First-principles data

1. arsenopyrite-type RuSbTe [P21/c]: the RPA on a reaction (on r2SCAN's orbitals) ΔE_rxn (RPA) for Sb(s) release 0.52 eV per Sb atom